DFT results

At the GGA-PBE level, Al1 Ga2 In1 Sb4 (Cm) (under uniaxial strain of +1% in the [100] direction) shows a cell parameter a of 14.97 Å, a b of 4.465 Å, a cell parameter along the c axis of 7.737 Å, a ρ_calc of 5.013 g/cm³, a mean nearest-neighbor separation of 2.717 Å and a distance from aluminum to the closest atom in its first coordination shell of 2.705 Å.